Crystal & Case & Functional & Remark & Result \\
\hline
amorphous SiO$_2$ with 4.1 OH/nm² & reaction O-H* + Ru(EtCp)2 → O-Ru(EtCp)* + EtCpH (Ru(EtCp)2 = bis(ethylcyclopentadienyl)ruthenium) at a full inhibitor layer of benzotriazole (bound by benzotriazole + OH* → C6H4N3* + H2O; 2.1 per nm²), less one molecule per cell,, supercell area 1.45 nm², p$_{gas}$ = 10 Pa & transition-state theory on rev-vdW-DF2//r²SCAN+rVV10 & not checked against measurements; one patch of a glass that a learned potential made; the product can fall back, so it assumes a further step that takes 1 s; the reference layer relaxed to a lower form; the slab has a lower form; with estimated vibrations & log10 of the net rate per site in s⁻¹, ignoring competing reactions (150 °C) -16.0; log10 of the net rate per site in s⁻¹, ignoring competing reactions (250 °C) -13.2; log10 of the net rate per site in s⁻¹, ignoring competing reactions (350 °C) -10.8 \\
amorphous Si3N4 with 4.3 NH2 and 4.3 NH per nm² & reaction N-H* + HfCp2Me2 → N-Hf(C5H5)2Me* + CH4 (HfCp2Me2 = bis(cyclopentadienyl)dimethylhafnium), 1.16 nm² cell, gas at 10 Pa & transition-state theory on rev-vdW-DF2//r²SCAN+rVV10 & this method missed its lab check on sticking probabilities; its edge-sharing tetrahedra may be unusually reactive; one patch of a glass that a learned potential made; the slab has a lower form & log10 of the net rate per site in s⁻¹, ignoring competing reactions (150 °C) -5.4; log10 of the net rate per site in s⁻¹, ignoring competing reactions (250 °C) -5.0; log10 of the net rate per site in s⁻¹, ignoring competing reactions (350 °C) -4.6; log10 of the net rate per site in s⁻¹, ignoring competing reactions (450 °C) -4.4 \\
bare Ru(0001) & reaction SiH3(NiPr2) → SiH3* + NiPr2* (SiH3(NiPr2) = (diisopropylamino)silane) at a full inhibitor layer of butanethiol (bound by BuSH → C4H9S* + ½ H2; 5.7 per nm²), less one molecule per cell,, 1.57 nm² cell, gas at 10 Pa & transition-state theory on r²SCAN+rVV10 & not checked against measurements; from a constrained structure, not a true saddle; the final products' energy is unknown; the inhibitors move aside, over an unknown barrier; with estimated vibrations & log10 of the net rate per site in s⁻¹, ignoring competing reactions (150 °C) -22.5; log10 of the net rate per site in s⁻¹, ignoring competing reactions (250 °C) -18.4; log10 of the net rate per site in s⁻¹, ignoring competing reactions (350 °C) -15.6 \\